orthorhombic Cd₂Hg₃Se₂Te₃ (No. 44), (001) plane strained biaxially by -1.5%; PET-OMat-S (machine-learned potential); V/N: 34 Å^3/atom
spinel In₂O₄Zn (No. 227), +1% axial strain in the [110] direction; PET-OMAD-S (machine-learned potential); V/N: 13 Å^3/atom
L12 PdPt₃; MACE-MPA-0 (machine-learned potential); V/N: 16 Å^3/atom
monoclinic Ga₂In₄P₃Sb₃ (No. 8), (001) plane strained biaxially by +0.8%; DFT (PBEsol); V/N: 28 Å^3/atom